{"formula": "tetragonal YIrPtSi₂", "sg": "P4/nmm", "case": "(100)-oriented surface, 6.1 Å film", "xc": "r2SCAN", "surface energy [J m⁻²]": 1.90}